Calculated properties

CdCrSTe(11-20) (P3m1), 5.7 Å film | DFT-PBEsol | surface energy: 0.3 J/m2
1T-tantalum disulfide (P-3m1), two-dimensional crystal, 5 layers | rVV10 | density of states within about 0.2 eV of the Fermi level: 0.553 states/eV per atom
HfSe<sub>2</sub>SnTe<sub>2</sub> (C2) | PET-OMat-S (machine-learned potential) | volume: 38 Å³/atom
ScAlN2 (R-3m), (10-10) surface, 3.5 Å film | DFT-PBEsol | mean distance to the nearest neighbour: 1.945 Å | distance between the film's outermost nuclei: 2.312 Å | shortest distance between two atoms: 1.874 Å
BaGaLaO<sub>4</sub>(100) (I4mm), 9.9 Å film | DFT-PBE | mean distance to the nearest neighbour: 2.137 Å | distance between the film's outermost nuclei: 8.513 Å | shortest distance between two atoms: 1.863 Å
B1 scandium phosphide, neutral H<sub>i</sub>, 32-atom cell | DFT-PBE | largest shift of a host atom: 0.091 Å
Cs<sub>2</sub>GeCl<sub>6</sub> (cesium hexachlorogermanate) (Fm-3m) | DFT-HSE06 | calculated band gap: 3.5 eV
AsO<sub>14</sub>Sb<sub>3</sub>Si<sub>2</sub> (P3) | DFT-PBE | formation energy: -1.5 eV/atom
Hf<sub>2</sub>N<sub>4</sub>TiZr (P2/m), W<sub>Ti</sub>, 1 in 4 | DFT-PBEsol (remark: doubtful: it includes the strain energy of another functional's geometry) | substitution energy: 3.4 eV
SSeW, Bi<sub>Se</sub> in a sheet, 14.3% Bi | DFT-HSE06 (remark: doubtful) | electron affinity: 4.6 eV
TaRe (Cmmm), (100) surface, 11.0 Å film | r2SCAN+SOC | work function: 4.0 eV
BaSn5, (11-20) film, about 8 Å thick, with Ge for the outermost Sn | DFT-PBEsol (remark: doubtful) | density of states within about 0.2 eV of the Fermi level: 0.774 states/eV per atom
LiNbO3-type lithium tantalate(11-20), 5.1 Å film | DFT (LDA) | electron affinity: 2.8 eV
CaPd2Si2 (I4/mmm) | TPSS | density of states within about 0.4 eV of the Fermi level: 0.507 states/eV per atom
AsHg<sub>2</sub>I(11-20) (R3m), 9.0 Å film | PET-OMAD-S (machine-learned potential) | surface energy: 0.1 J/m2
CuSe<sub>2</sub>Zn(11-20) (R3m), 7.9 Å film | SevenNet-0 (machine-learned potential) | surface energy: 0.3 J/m2